Relaxed structures from a DFT study of CO adsorbed on Ni-terminated δ-Ni2Si(100) (axes b < a < c) precovered with 15.3 Si per nm²

They can include metastable forms and reference structures, such as a clean host or a free molecule. Learned potentials proposed many of the starting structures, and made any amorphous part.

A slab (CNi48OSi40), relaxed in rev-vdW-DF2 with the first 32 atoms held:
90
Lattice="10.2355 0 0 -0.551 10.2207 0 0 0 25" pbc="T T F"
Ni 0.311 1.679 6
Ni 7.85 4.234 6
Ni 5.154 6.789 6
Ni 2.457 9.344 6
Ni 4.737 0.949 6.646
Ni 2.041 3.504 6.646
Ni 9.58 6.059 6.646
Ni 6.883 8.614 6.646
Si 9.008 0.055 6.872
Si 6.311 2.61 6.872
Si 3.615 5.165 6.872
Si 0.918 7.72 6.872
Si 2.542 1.332 7.232
Si -0.155 3.887 7.232
Si 7.384 6.443 7.232
Si 4.687 8.998 7.232
Ni 8.507 2.226 7.459
Ni 5.81 4.782 7.459
Ni 3.114 7.337 7.459
Ni 0.417 9.892 7.459
Ni 6.777 0.401 8.104
Ni 4.081 2.956 8.104
Ni 1.384 5.511 8.104
Ni 8.923 8.067 8.104
Ni 0.762 2.154 8.508
Ni 8.3 4.709 8.508
Ni 5.604 7.264 8.508
Ni 2.907 9.819 8.508
Ni 9.268 0.329 9.154
Ni 6.571 2.884 9.154
Ni 3.874 5.439 9.154
Ni 1.178 7.994 9.154
Si 5.005 1.227 9.323
Si 2.303 3.783 9.281
Si 9.847 6.341 9.317
Si 7.15 8.89 9.301
Si 8.782 2.484 9.729
Si 6.051 5.07 9.726
Si 3.371 7.629 9.689
Si 0.689 10.159 9.691
Ni 2.802 1.598 9.906
Ni 0.116 4.172 9.898
Ni 7.651 6.722 9.902
Ni 4.946 9.269 9.916
Ni 7.262 0.856 10.62
Ni 4.514 3.458 10.616
Ni 1.898 6.061 10.688
Ni 9.419 8.602 10.671
Ni 7.811 4.198 10.987
Ni 0.251 1.518 11.132
Ni 5.002 6.725 11.135
Ni 2.315 9.206 11.193
Ni 1.992 3.482 11.533
Ni 4.674 0.874 11.609
Ni 9.53 5.976 11.575
Ni 6.881 8.553 11.572
Si 6.218 2.515 11.9
Si 0.813 7.628 12.043
Si 2.463 1.31 12.131
Si 10.025 3.792 12.122
Si 3.535 5.091 12.067
Si 7.319 6.365 12.129
Si 4.663 8.907 12.137
Si 8.39 10.191 12.087
Ni 8.409 2.264 12.47
Ni 5.846 4.692 12.472
Ni 3.139 7.304 12.875
Ni 0.374 9.938 12.869
Ni 6.731 0.274 13.105
Ni 3.946 2.919 13.1
Ni 1.257 5.379 13.105
Ni 8.875 7.859 13.125
Si 2.498 9.405 13.635
Si 0.057 1.61 13.841
Si 5.12 6.567 13.817
Si 1.794 3.288 14.138
Si 7.51 3.901 14.136
Si 6.728 8.386 14.112
Si 4.665 0.885 14.164
Si 9.2 5.666 14.164
Si 5.232 4.354 14.749
Si 8.082 1.65 14.753
Si 1.867 6.981 14.76
Si 0.155 8.683 14.76
Si 6.508 0.022 15.522
Si 3.712 2.67 15.521
Si 0.817 4.978 15.56
Si 8.469 7.565 15.577
C 2.919 7.302 16.268
O 3.459 7.39 17.282

A slab (CNi48OSi40), relaxed in rev-vdW-DF2 with the first 32 atoms held:
90
Lattice="10.2355 0 0 -0.551 10.2207 0 0 0 25" pbc="T T F"
Ni 0.311 1.679 6
Ni 7.85 4.234 6
Ni 5.154 6.789 6
Ni 2.457 9.344 6
Ni 4.737 0.949 6.646
Ni 2.041 3.504 6.646
Ni 9.58 6.059 6.646
Ni 6.883 8.614 6.646
Si 9.008 0.055 6.872
Si 6.311 2.61 6.872
Si 3.615 5.165 6.872
Si 0.918 7.72 6.872
Si 2.542 1.332 7.232
Si -0.155 3.887 7.232
Si 7.384 6.443 7.232
Si 4.687 8.998 7.232
Ni 8.507 2.226 7.459
Ni 5.81 4.782 7.459
Ni 3.114 7.337 7.459
Ni 0.417 9.892 7.459
Ni 6.777 0.401 8.104
Ni 4.081 2.956 8.104
Ni 1.384 5.511 8.104
Ni 8.923 8.067 8.104
Ni 0.762 2.154 8.508
Ni 8.3 4.709 8.508
Ni 5.604 7.264 8.508
Ni 2.907 9.819 8.508
Ni 9.268 0.329 9.154
Ni 6.571 2.884 9.154
Ni 3.874 5.439 9.154
Ni 1.178 7.994 9.154
Si 4.997 1.221 9.281
Si 2.301 3.782 9.3
Si 9.842 6.341 9.294
Si 7.149 8.895 9.32
Si 8.781 2.493 9.719
Si 6.071 5.058 9.71
Si 3.363 7.618 9.721
Si 0.679 10.164 9.694
Ni 2.796 1.603 9.906
Ni 0.111 4.165 9.901
Ni 7.647 6.729 9.906
Ni 4.949 9.271 9.91
Ni 7.262 0.896 10.626
Ni 4.551 3.437 10.611
Ni 1.835 6.044 10.663
Ni 9.436 8.588 10.686
Ni 0.257 1.559 11.127
Ni 7.797 4.172 11.051
Ni 5.11 6.742 11.052
Ni 2.32 9.244 11.146
Ni 4.717 0.933 11.548
Ni 9.543 6.032 11.533
Ni 1.981 3.481 11.571
Ni 6.868 8.563 11.604
Si 3.559 5.088 11.919
Si 6.254 2.551 11.974
Si 8.394 10.211 12.006
Si 2.49 1.303 12.136
Si 10.008 3.846 12.129
Si 7.349 6.369 12.137
Si 0.832 7.639 12.135
Si 4.646 8.954 12.135
Ni 5.796 4.764 12.525
Ni 8.482 2.239 12.563
Ni 3.148 7.261 12.572
Ni 0.389 9.915 12.781
Ni 6.744 0.314 13.107
Ni 3.956 2.926 13.1
Ni 1.183 5.417 13.13
Ni 8.876 7.868 13.159
Si 2.527 9.366 13.646
Si 0.091 1.505 13.997
Si 4.885 6.564 13.998
Si 4.658 0.876 14.088
Si 1.792 3.261 14.141
Si 7.605 3.991 14.078
Si 6.559 8.348 14.078
Si 9.298 5.788 14.269
Si 8.04 1.7 14.8
Si 5.3 4.29 14.76
Si 2.545 6.582 14.831
Si -0.439 9.284 14.853
C 1.953 8.305 15.072
Si 6.465 0.041 15.515
Si 3.744 2.634 15.513
Si 0.979 4.982 15.584
Si 8.261 7.654 15.585
O 0.891 8.666 15.807

A slab (CNi48OSi40), relaxed in rev-vdW-DF2 with the first 32 atoms held:
90
Lattice="10.2355 0 0 -0.551 10.2207 0 0 0 25" pbc="T T F"
Ni 0.311 1.679 6
Ni 7.85 4.234 6
Ni 5.154 6.789 6
Ni 2.457 9.344 6
Ni 4.737 0.949 6.646
Ni 2.041 3.504 6.646
Ni 9.58 6.059 6.646
Ni 6.883 8.614 6.646
Si 9.008 0.055 6.872
Si 6.311 2.61 6.872
Si 3.615 5.165 6.872
Si 0.918 7.72 6.872
Si 2.542 1.332 7.232
Si -0.155 3.887 7.232
Si 7.384 6.443 7.232
Si 4.687 8.998 7.232
Ni 8.507 2.226 7.459
Ni 5.81 4.782 7.459
Ni 3.114 7.337 7.459
Ni 0.417 9.892 7.459
Ni 6.777 0.401 8.104
Ni 4.081 2.956 8.104
Ni 1.384 5.511 8.104
Ni 8.923 8.067 8.104
Ni 0.762 2.154 8.508
Ni 8.3 4.709 8.508
Ni 5.604 7.264 8.508
Ni 2.907 9.819 8.508
Ni 9.268 0.329 9.154
Ni 6.571 2.884 9.154
Ni 3.874 5.439 9.154
Ni 1.178 7.994 9.154
Si 5.003 1.228 9.314
Si 2.301 3.786 9.288
Si 9.846 6.343 9.324
Si 7.15 8.89 9.299
Si 8.777 2.485 9.727
Si 6.053 5.073 9.727
Si 3.367 7.623 9.692
Si 0.692 10.16 9.695
Ni 2.802 1.605 9.902
Ni 0.111 4.172 9.896
Ni 7.652 6.727 9.909
Ni 4.943 9.268 9.907
Ni 7.252 0.855 10.61
Ni 4.515 3.469 10.617
Ni 1.886 6.045 10.674
Ni 9.438 8.597 10.688
Ni 7.816 4.201 10.989
Ni 0.258 1.541 11.113
Ni 4.997 6.721 11.137
Ni 2.322 9.193 11.198
Ni 1.99 3.498 11.547
Ni 4.67 0.885 11.591
Ni 9.501 6.004 11.586
Ni 6.874 8.553 11.57
Si 6.222 2.515 11.899
Si 2.466 1.317 12.122
Si 10.012 3.8 12.116
Si 3.537 5.095 12.085
Si 7.304 6.379 12.141
Si 0.819 7.61 12.068
Si 4.648 8.913 12.125
Si 8.386 10.194 12.06
Ni 8.417 2.247 12.448
Ni 5.863 4.69 12.488
Ni 0.377 9.952 12.814
Ni 3.126 7.294 12.876
Ni 6.733 0.27 13.089
Ni 3.959 2.915 13.098
Ni 1.198 5.4 13.103
Ni 8.839 7.906 13.194
Si 2.51 9.4 13.651
Si 0.081 1.626 13.825
Si 5.07 6.533 13.84
Si 1.819 3.319 14.122
Si 7.535 3.862 14.133
Si 6.63 8.376 14.12
Si 4.673 0.879 14.156
Si 9.242 5.608 14.19
Si 8.1 1.614 14.732
Si 1.788 7.009 14.717
Si 0.182 8.757 14.72
Si 5.258 4.333 14.764
Si 6.494 0.03 15.522
Si 3.717 2.66 15.515
Si 8.22 7.319 15.506
Si 0.914 5.006 15.596
C 9.404 8.749 16.328
O 9.339 9.252 17.411

A slab (CNi48OSi40), relaxed in rev-vdW-DF2 with the first 32 atoms held:
90
Lattice="10.2355 0 0 -0.551 10.2207 0 0 0 25" pbc="T T F"
Ni 0.311 1.679 6
Ni 7.85 4.234 6
Ni 5.154 6.789 6
Ni 2.457 9.344 6
Ni 4.737 0.949 6.646
Ni 2.041 3.504 6.646
Ni 9.58 6.059 6.646
Ni 6.883 8.614 6.646
Si 9.008 0.055 6.872
Si 6.311 2.61 6.872
Si 3.615 5.165 6.872
Si 0.918 7.72 6.872
Si 2.542 1.332 7.232
Si -0.155 3.887 7.232
Si 7.384 6.443 7.232
Si 4.687 8.998 7.232
Ni 8.507 2.226 7.459
Ni 5.81 4.782 7.459
Ni 3.114 7.337 7.459
Ni 0.417 9.892 7.459
Ni 6.777 0.401 8.104
Ni 4.081 2.956 8.104
Ni 1.384 5.511 8.104
Ni 8.923 8.067 8.104
Ni 0.762 2.154 8.508
Ni 8.3 4.709 8.508
Ni 5.604 7.264 8.508
Ni 2.907 9.819 8.508
Ni 9.268 0.329 9.154
Ni 6.571 2.884 9.154
Ni 3.874 5.439 9.154
Ni 1.178 7.994 9.154
Si 5.006 1.229 9.312
Si 2.298 3.789 9.285
Si 9.848 6.344 9.329
Si 7.147 8.892 9.287
Si 8.779 2.489 9.697
Si 6.058 5.062 9.735
Si 3.373 7.623 9.683
Si 0.686 10.159 9.713
Ni 2.8 1.609 9.889
Ni 0.106 4.172 9.909
Ni 7.648 6.718 9.901
Ni 4.942 9.278 9.914
Ni 4.518 3.461 10.614
Ni 7.289 0.875 10.658
Ni 1.894 6.054 10.677
Ni 9.415 8.592 10.661
Ni 7.818 4.143 11.024
Ni 0.208 1.548 11.128
Ni 4.99 6.711 11.13
Ni 2.354 9.176 11.181
Ni 1.991 3.513 11.547
Ni 6.837 8.559 11.528
Ni 4.671 0.875 11.582
Ni 9.468 6.011 11.596
Si 6.231 2.5 11.921
Si 0.81 7.613 12.039
Si 2.475 1.315 12.1
Si 9.99 3.824 12.124
Si 3.535 5.093 12.087
Si 7.274 6.391 12.136
Si 4.629 8.891 12.136
Si 8.37 10.174 12.117
Ni 5.852 4.686 12.475
Ni 8.423 2.228 12.62
Ni 0.42 9.883 12.717
Ni 3.126 7.277 12.895
Ni 6.688 0.204 13.105
Ni 4.013 2.885 13.084
Ni 1.175 5.463 13.124
Ni 8.761 8.007 13.103
Si 0.321 1.719 13.649
Si 2.421 9.349 13.682
Si 5.068 6.499 13.855
Si 1.934 3.423 14.094
Si 7.592 3.827 14.12
Si 9.213 5.638 14.127
Si 4.598 0.823 14.151
Si 6.634 8.316 14.199
Si 5.314 4.292 14.753
Si 1.787 7.113 14.765
Si -0.046 8.813 14.788
Si 7.895 1.476 14.885
C 9.66 0.96 15.095
Si 3.752 2.665 15.519
Si 8.428 7.397 15.526
Si 0.911 5.072 15.583
Si 5.728 10.13 15.573
O 9.622 10.164 15.8

A slab (CNi48OSi40), relaxed in rev-vdW-DF2 with the first 32 atoms held:
90
Lattice="10.2355 0 0 -0.551 10.2207 0 0 0 25" pbc="T T F"
Ni 0.311 1.679 6
Ni 7.85 4.234 6
Ni 5.154 6.789 6
Ni 2.457 9.344 6
Ni 4.737 0.949 6.646
Ni 2.041 3.504 6.646
Ni 9.58 6.059 6.646
Ni 6.883 8.614 6.646
Si 9.008 0.055 6.872
Si 6.311 2.61 6.872
Si 3.615 5.165 6.872
Si 0.918 7.72 6.872
Si 2.542 1.332 7.232
Si -0.155 3.887 7.232
Si 7.384 6.443 7.232
Si 4.687 8.998 7.232
Ni 8.507 2.226 7.459
Ni 5.81 4.782 7.459
Ni 3.114 7.337 7.459
Ni 0.417 9.892 7.459
Ni 6.777 0.401 8.104
Ni 4.081 2.956 8.104
Ni 1.384 5.511 8.104
Ni 8.923 8.067 8.104
Ni 0.762 2.154 8.508
Ni 8.3 4.709 8.508
Ni 5.604 7.264 8.508
Ni 2.907 9.819 8.508
Ni 9.268 0.329 9.154
Ni 6.571 2.884 9.154
Ni 3.874 5.439 9.154
Ni 1.178 7.994 9.154
Si 5.004 1.23 9.309
Si 2.3 3.787 9.284
Si 9.851 6.346 9.334
Si 7.152 8.894 9.291
Si 8.783 2.487 9.697
Si 6.061 5.062 9.729
Si 3.367 7.627 9.697
Si 0.685 10.159 9.703
Ni 2.798 1.602 9.897
Ni 0.108 4.171 9.905
Ni 7.652 6.724 9.899
Ni 4.948 9.278 9.901
Ni 4.514 3.459 10.608
Ni 7.296 0.873 10.654
Ni 1.872 6.067 10.68
Ni 9.439 8.598 10.692
Ni 7.812 4.13 11.029
Ni 0.195 1.517 11.134
Ni 4.995 6.699 11.135
Ni 2.291 9.165 11.216
Ni 1.97 3.466 11.537
Ni 6.843 8.561 11.535
Ni 4.656 0.86 11.577
Ni 9.479 5.982 11.591
Si 6.216 2.494 11.901
Si 2.445 1.287 12.114
Si 9.977 3.782 12.117
Si 3.519 5.067 12.059
Si 7.271 6.368 12.114
Si 0.786 7.587 12.131
Si 4.632 8.893 12.115
Si 8.356 10.179 12.138
Ni 5.844 4.676 12.485
Ni 8.403 2.234 12.656
Ni 0.36 9.904 12.825
Ni 3.145 7.267 12.851
Ni 6.699 0.229 13.119
Ni 3.999 2.882 13.071
Ni 1.201 5.359 13.08
Ni 8.74 7.918 13.094
Si 2.427 9.326 13.68
Si 0.202 1.648 13.761
Si 5.075 6.528 13.841
Si 4.564 0.822 14.127
Si 1.891 3.329 14.08
Si 7.526 3.942 14.103
Si 9.231 5.715 14.191
Si 6.641 8.365 14.174
Si 1.84 6.962 14.698
Si 0.128 8.586 14.681
Si 5.232 4.318 14.752
Si 7.685 1.634 14.861
C 9.493 1.381 15.519
Si 3.716 2.644 15.515
Si 0.909 4.982 15.562
Si 8.444 7.571 15.582
Si 5.676 10.154 15.575
O 9.984 1.158 16.591
